Compound & Symmetry & System & Functional & Remark & Energy of substitution [eV] \\
\hline
ZrMoSeTe3 & P3m1 & Sb substituting for Te (site 3 of 3), 1 in 12 & HSE & doubtful: it includes the strain energy of another functional's geometry & 1.4 \\